{"formula": "MgZrSb2", "sg": "P-3m1", "xc": "r²SCAN+rVV10", "calculated E_gap [eV]": 0.0}
{"formula": "Y₂CdF₈", "sg": "C2/m", "xc": "HSE06", "calculated E_gap [eV]": 7.5}
{"formula": "C11H12O4", "sg": "P-1", "xc": "r²SCAN+rVV10 shifted to the HSE06 gap", "RI (long-wavelength limit)": 1.70, "clamped-ion dielectric permittivity ε(∞)": 2.88, "refractive index at a wavelength of 589 nm": 1.73, "long-wavelength birefringence": 0.259, "optical birefringence at 589 nm": 0.295, "Abbe number": 25}
{"formula": "AgIO3", "sg": "Pbca", "xc": "r²SCAN+rVV10", "in-plane me* [m_0]": 1.4, "electron effective mass mn* (density of states) [m_0]": 1.1, "NC (300 K) [cm^-3]": 3e+19, "energy of the next conduction band above the lowest one [eV]": 0.27, "effective mass (holes) [m_0]": 5.0, "effective hole mass in the layer plane [m_0]": 4.0}
{"formula": "DyV₆Sn₆", "sg": "P6/mmm", "xc": "r²SCAN", "real part of the dielectric function at 633 nm": 2.8, "Im(ε) at 633 nm": 16}
{"formula": "Ru₂TiAl", "sg": "P4/mmm", "xc": "r²SCAN", "real part of the dielectric function at 633 nm": 17, "Im(ε) at 633 nm": 18}
{"formula": "BaSrH2Se", "sg": "Cmcm", "xc": "r²SCAN shifted to the HSE06 gap", "threshold energy for direct absorption of 1 per micrometer [eV]": 3.54, "calculated onset–gap separation (E_onset − E_gap) [eV]": 0.10, "threshold energy for direct absorption of 10 per micrometer [eV]": 4.35, "direct absorption coefficient at 589 nm [per μm]": 0.00, "ideal solar cell efficiency for a 0.5 μm thick absorber with direct absorption only [%]": 1.1}
{"formula": "molysite (FeCl₃)", "sg": "R-3", "xc": "HSE06", "calculated E_gap [eV]": 2.9}
{"formula": "NiCuAs", "sg": "P4/nmm", "xc": "r²SCAN", "wavelength of the reflectance dip [nm]": 390, "R at the reflectance dip [%]": 36}
{"formula": "MgPdAgGa", "sg": "F-43m", "xc": "r²SCAN", "reflectivity (450 nm) [%]": 36, "reflectivity (550 nm) [%]": 70, "reflectivity (633 nm) [%]": 91, "reflectivity (650 nm) [%]": 92}
{"formula": "Y₃Sc₃CuTe₂", "sg": "P-62m", "xc": "r²SCAN", "average volume of yttrium atoms by Bader partitioning [Å^3]": 19.7, "average volume of scandium atoms by Bader partitioning [Å^3]": 17.5, "average volume of copper atoms by Bader partitioning [Å^3]": 32.5, "average volume of tellurium atoms by Bader partitioning [Å^3]": 38.5}
{"formula": "Li₂CeN₂", "sg": "P-3m1", "xc": "r²SCAN + SOC", "r²SCAN bandgap including SOC [eV]": 1.40}
{"formula": "Re₃Te₈Cl₃", "sg": "P2₁2₁2", "xc": "r²SCAN+rVV10", "atomic volume [Å3/atom]": 30}
{"formula": "Pd₅Sn₇", "sg": "I4mm", "xc": "r²SCAN", "number of electrons in occupied 4d states per Pd atom": 9.3, "occupied Pd 4d band centre relative to EF [eV]": -3.81, "number of electrons in occupied 5s states per Sn atom": 1.5, "occupied Sn 5s band centre relative to EF [eV]": -7.56, "number of electrons in occupied 5p states per Sn atom": 2.5, "occupied Sn 5p band centre relative to EF [eV]": -3.67}
{"formula": "Zr₃RhPd₂Zn₃", "sg": "P-62m", "xc": "r²SCAN", "remark": "metallic, and in good metals electrons carry most of the heat", "Pugh's ratio B/G": 3.49, "vl [km/s]": 4.78, "sound velocity vT (shear mode) [km/s]": 2.18, "mean sound speed [km/s]": 2.45, "Debye temperature TD [K]": 284, "κL,min [W m⁻¹ K⁻¹]": 0.77}
{"formula": "Zr₆CrSn₂", "sg": "P-62m", "xc": "r²SCAN", "modulus of the Cr atomic spin moment with SO coupling [μB]": 2.74}